Simulation summary

At the MACE-MPA-0 (machine-learned potential) level, YBi3Se4 (Pm-3m) shows a formation energy of -0.48 eV/atom.

At the PET-OMat-S+D3(BJ) (machine-learned potential) level, Zn6P3Br2Cl (P31m, trigonal) shows a formation energy of -0.44 eV/atom.

At the RPBE+D3 level, GaAuMg2Li4 (R3m, rhombohedral) shows a density of states within about 0.2 eV of the Fermi level of 0.316 states/eV per atom.

According to DFT-PBEsol, WInAl5O12 (P1, triclinic) (remark: doubtful: it includes the strain energy of another functional's geometry) has an energy of mixing from In6WO12 and Al6WO12 in the R-3 structure of 28.39 meV/atom.

According to DFT-PBEsol, CSi2 (11-20) (P3m1, trigonal) (9.6 Å thick film) has a density of states within about 0.2 eV of the Fermi level of 0.227 states/eV per atom.

At the DFT-PBEsol level, Sn_In in GaInO3 (R32, rhombohedral) (on 1 of 8 sublattice sites) shows a substitution energy of 0.62 eV.

According to DFT-PBE, Zr2CaBaO6 (100) (Imm2, orthorhombic) (8.9 Å thick film) has an ionization energy of 5.85 eV.

According to DFT-HSE06, Ba2Te3 (110) (I4_1md, tetragonal) (9.4 Å thick film) has a calculated smallest direct gap of 1.588 eV.

At the DFT (LDA) level, β-tungsten diphosphide (010) (16.6 Å thick film) shows a mean distance to the nearest neighbour of 2.265 Å, a distance between the film's outermost nuclei of 15.66 Å and a shortest distance between two atoms of 2.141 Å.

At the DFT-PBE level, Zn2SSe (11-20) (R3m, rhombohedral) (7.9 Å thick film) shows a surface energy of 0.33 J/m2.

According to RPBE, VTaO5 (Pmn2_1, orthorhombic) has a formation energy of -2.54 eV/atom.

At the DFT-PBEsol level, Zn4Se3S (P-43m, cubic) shows a lattice constant a of 5.568 Å, a density of 5.103 g/cm³, a mean distance to the nearest neighbour of 2.379 Å and a mean distance from Se to its 4 nearest neighbours of 2.434 Å.

At the DFT-PBE level, a neutral Al vacancy in In3AlO6 (R3) (40-atom cell, from the pure elements) shows a formation energy of 11.99 eV.

At the DFT-PBEsol level, a neutral In vacancy in a sheet of BiInSe3 (35-atom cell) shows a height between the outermost atoms of 6.655 Å, a mean outward shift of the defect site's first shell of neighbours of -0.107 Å and a largest shift of a host atom of 0.313 Å.

At the DFT-PBE level, SnGe4 (C2/m, monoclinic) shows a lattice constant a of 13.92 Å, a lattice constant b of 4.203 Å, a lattice constant c of 10.28 Å and a β of the conventional cell of 119.2 °.

According to DFT-PBEsol, a (11-20) slab of bismuth iron oxide (BiFeO3) (R3c, rhombohedral) (8.2 Å thick film) (remark: not the ground state) has a density of states within about 0.2 eV of the Fermi level of 0.533 states/eV per atom and a spin polarisation near the Fermi level of -73.17 %.